a shorted capacitor of polar (Pca21) Hf0.5Zr0.5O2 (001) between Si-ended MoSi2(001) electrodes, 8 cation planes thick, ordered alloy, tetragonal MoSi2 strained to fit the film, abrupt single-domain model, polarization counted from cubic fluorite, polarized from bottom to top, with one O moved from the film's outermost layer into the electrode at the top interface, one per 53 Å², neutral cell, planes counted from the interface that the polarization points away from; r2SCAN+rVV10 (remark: not checked against measurements); PDOS of cation plane 5 at the Fermi level 2.4e-05 per eV per cation; PDOS of cation plane 6 at the Fermi level 0.00031 per eV per cation